Simulation summary

the study of a defect in DD-RSH-CAM (with r2SCAN+rVV10's lattice and size correction) predicts that a Te-site vacancy (V_Te) in chalcopyrite InLiTe2 has an E_C − E_D (DD-RSH-CAM) of 1.85 eV, a DD-RSH-CAM acceptor transition level of the defect relative to the valence band maximum of 2.14 eV and a DD-RSH-CAM depth of the deepest anion vacancy defect level, measured from the nearer of the VBM and CBM of 0.92 eV.
DFT (r2SCAN) gives YLaSiO4Te (Pbcm) a modulus of rigidity (G) of 55 GPa and a tensile modulus of 142 GPa.
DFT (r2SCAN) gives a (221)-oriented L12 Al3Zr surface an E_surf of 1.4 J/m2.
DFT (r2SCAN) predicts that Zn4Pd30As (Amm2) (remark: the magnetic order is undecided) has a largest site-resolved magnetic moment of 0.12 μ_B, a magnetisation μ_0M of 0.05 T, a Fermi-level spin polarization magnitude of 14 % and an E(lowest non-FM order) − E(FM) of 0.0 meV per magnetic atom.
r2SCAN+rVV10 gives Ag2GeTe3 (Cc) a total magnetic moment per atom of 0.0 μB per atom.
DFT (r2SCAN) predicts that TlFeCo2 (Cmcm) has a formation energy of 0.3 eV/atom.
hybrid DFT (HSE06) gives Ba2TiO4 (I4/mmm) a computed lowest direct bandgap of 3.47 eV and a computed electronic band gap E_g with SOC included of 3.28 eV.
r2SCAN+rVV10 predicts that a (0001)-oriented AgScC2O6 surface (R-3) has an E_surf of 0.5 J/m2.